Simulation summary

NiTe2(0001)/AcCl3(10-10) contact / r2SCAN+rVV10 with HSE06 band edges (remark: this method failed a lab check: a barrier's change between two metals on one substrate) / n-type Schottky barrier height: 2.48 eV / p-type Schottky barrier height: 3.80 eV
CdTe(001)–IrSi interface / r2SCAN with HSE06 band edges (remark: this method failed a lab check: a barrier's change between two contacts on one III–V crystal; this method failed a lab check: a barrier's change between two nitrides or other such compounds on Si or Ge) / n-type Schottky barrier height: 0.212 eV / p-type Schottky barrier height: 1.03 eV
Mo(110)/PtS2(0001) contact / r2SCAN+rVV10 with HSE06 band edges (remark: this method failed a lab check: a barrier's change between two metals on one substrate) / n-type Schottky barrier height: 0.666 eV / p-type Schottky barrier height: 0.534 eV
Ti5Te4(100)/ScNiSb(110) contact / r2SCAN+rVV10 with HSE06 band edges (remark: this method failed a lab check: a barrier's change between two metals on one substrate) / n-type Schottky barrier height: 0.258 eV / p-type Schottky barrier height: 0.102 eV
WB2(0001)/MgSiN2(120) contact, fit 2 / r2SCAN+rVV10 with HSE06 band edges (remark: this method failed a lab check: a barrier's change between two metals on one substrate) / n-type Schottky barrier height: 2.79 eV / p-type Schottky barrier height: 2.80 eV
monolayer α-In2Se3 (octahedral In down) contacted by TaSe2 / r2SCAN+rVV10 with HSE06 band edges (remark: this method failed a lab check: a barrier's change between two contacts, against spectra) / n-type Schottky barrier height: 0.245 eV / p-type Schottky barrier height: 1.29 eV
PdTe(10-11)/ZnTe(110) contact, fit 2 / r2SCAN+rVV10 with HSE06 band edges (remark: this method failed a lab check: a barrier's change between two metals on one substrate) / n-type Schottky barrier height: 1.44 eV / p-type Schottky barrier height: 0.595 eV
LaRu2(110)/MgTiO3(01-12) contact / r2SCAN+rVV10 with HSE06 band edges (remark: this method failed a lab check: a barrier's change between two metals on one substrate) / n-type Schottky barrier height: 0.989 eV / p-type Schottky barrier height: 4.28 eV
NiSi2(110)/RbI(100) contact / r2SCAN+rVV10 with HSE06 band edges (remark: this method failed a lab check: a barrier's change between two metals on one substrate) / n-type Schottky barrier height: 2.36 eV / p-type Schottky barrier height: 2.24 eV
monolayer TiS3 contacted by Rh(111) / r2SCAN+rVV10 with HSE06 band edges (remark: the sheet didn't stay whole; this method failed a lab check: a barrier's change between two contacts, against spectra) / n-type Schottky barrier height: 0.202 eV / p-type Schottky barrier height: 0.913 eV
Ag(111)/MgTe(10-10) contact / r2SCAN+rVV10 with HSE06 band edges (remark: this method failed a lab check: a barrier's change between two metals on one substrate) / n-type Schottky barrier height: 1.51 eV / p-type Schottky barrier height: 1.60 eV
CdSe(10-10)–Cr interface / r2SCAN with HSE06 band edges (remark: this method failed a lab check: a barrier's change between two contacts on one III–V crystal; this method failed a lab check: a barrier's change between two nitrides or other such compounds on Si or Ge) / n-type Schottky barrier height: -0.264 eV / p-type Schottky barrier height: 1.68 eV
P42/mnm IrO2(110) on I4/mmm K2HgO2(001) / r2SCAN+rVV10 with HSE06 band edges (remark: this method failed a lab check: a barrier's change between two metals on one substrate) / n-type Schottky barrier height: 2.53 eV / p-type Schottky barrier height: 0.760 eV
InP(110)–LaSi2 interface / r2SCAN with HSE06 band edges (remark: this method failed a lab check: a barrier's change between two contacts on one III–V crystal; this method failed a lab check: a barrier's change between two nitrides or other such compounds on Si or Ge) / n-type Schottky barrier height: 0.244 eV / p-type Schottky barrier height: 1.09 eV
MnPt(001)/Rb2P3(011) contact / r2SCAN+rVV10 with HSE06 band edges (remark: this method failed a lab check: a barrier's change between two metals on one substrate) / n-type Schottky barrier height: 0.937 eV / p-type Schottky barrier height: 0.420 eV
Fm-3m LuS(100) on Pmn21 AgCu2PS4(010) / r2SCAN+rVV10 with HSE06 band edges (remark: this method failed a lab check: a barrier's change between two metals on one substrate) / n-type Schottky barrier height: 1.65 eV / p-type Schottky barrier height: 0.847 eV